First-principles data

crystal & case & method & remark & result \\
\hline
melt-quenched amorphous InGaZnO$_4$ (quench rate 3 K/ps) & O atom (bonded to 2 In, 1 Ga and 1 Zn; 3.61 Å from the defect) at interstitial H (charge -1; as a hydroxyl; nearest metals Ga at 2.4 Å, Ga at 2.5 Å, Zn at 2.5 Å, Ga at 2.8 Å and In at 2.8 Å) & r2SCAN & not checked against measurements; a learned potential made the glass; the structure isn't a minimum in HSE06; metals trap two of the electrons, and in HSE06 such forms are almost never as stable as charge +1; includes a lasting rearrangement of the glass; without the cell's charged background, about 0.2 eV higher per unit of positive charge; with the core hole its sign may differ & initial-state O 1s binding energy relative to the average for oxygen in the defect-free film 0.28 eV; initial-state ΔBE(O 1s) vs. the same atom without the defect -0.10 eV \\
Ru(s) growth from the gas-phase reactants RuO$_4$ + 4 SiH$_4$ with 4 SiH$_3$OH as the gaseous by-product & - & rev-vdW-DF2 & this method missed its lab check, putting depositions too far uphill & electronic reaction energy ΔE$_r$ -8.96 eV; ΔG$_{rxn}$ (200 °C, each gas at 1 bar) -8.30 eV; ΔG$_{rxn}$ (300 °C, each gas at 1 bar) -8.26 eV; ΔG$_{rxn}$ (400 °C, each gas at 1 bar) -8.22 eV \\